Crystal & Space group & System & Functional & net Bader charge on Zr in the ground state [e] & Bader charge difference Δq of Zr (defective minus pristine crystal) [e] \\
\hline
monoclinic ZrO2 & P21/c & F on O's site next to La on Zr's site, charge 0, on the O site with 3 Zr at 2.05 to 2.16 Å, atom: Zr with 6 O at 2.06 to 2.18 Å and 1 F at 2.19 Å, 2.2 Å from the defect & r²SCAN & 2.67 & 0.01 \\